First-principles data

compound & space group & case & functional & remark & lattice volume change on a per-atom basis [%] \\
\hline
cryolite-type NiNa$_{3}$F$_{6}$ & - & substitutional Cl impurity at the F site (site 2 of 3), substitution level 1/24 & HSE06 hybrid DFT & - & 3.234 \\
NH4At & P-43m & O substituting for N, 1 in 8 & r2SCAN meta-GGA & doubtful & 0.250 \\
naquite (FeSi) & - & substitutional Ni impurity at the Si site, substitution level 1/16 & r2SCAN meta-GGA & doubtful: the cells may be in different spin or electronic states, so their differences needn't come from the stated change & 3.487 \\
α-PbO$_{2}$ & Pbcn & substitutional Cr impurity at the Pb site, substitution level 1/8 & r2SCAN meta-GGA & doubtful & -1.296 \\